First-principles data

crystal, space group, system, theory, remark, result
hexagonal YGaO3, P6_3cm, "Se_{Ga} defect, site fraction 1/6", vdW-DF-cx, -, total magnetic moment per cell 1 μB
triclinic copper(II) tungstate, -, "Re_{Cu} defect, site fraction 1/4", r2SCAN+rVV10, not the ground state, total magnetic moment per cell 4 μB
cubic yttrium(III) oxide, -, "Gd_{Y} defect (site 2 of 2), site fraction 1/16", PBEsol, -, total magnetic moment per cell 7 μB; largest atomic spin magnetic moment 6.842 μB
HCuTlSO5, P2_1/m, "neutral V_{O} defect (site 1 of 4), 36-atom host supercell", HSE06, -, total magnetic moment per cell 2 μB; largest atomic spin magnetic moment 0.782 μB
Y2Ni2O7, Fd-3m, "neutral V_{Y} defect, 44-atom host supercell", r2SCAN, -, total magnetic moment per cell 3 μB; largest atomic spin magnetic moment 0.446 μB
CaSnN2, I-42d, "C substituting for N, 1 in 16", r2SCAN, -, total magnetic moment per cell 1 μB; largest atomic spin magnetic moment 0.557 μB
CrHfCN, Cm, "Mn substituting for Cr, 1 in 8", N12, doubtful, total magnetic moment per cell 0.414 μB; largest atomic spin magnetic moment 2.130 μB
YScO4, Cm, "Ti substituting for Y, 12.5% Ti", r2SCAN, -, total magnetic moment per cell 1 μB; largest atomic spin magnetic moment 0.232 μB